Computed values

According to mBEEF, lithium niobate-type zinc metagermanate has a volume of 9.6 Å³ per atom.
According to DFT-PBEsol, Li5InO4 in C2/m has a bulk modulus of 75 GPa.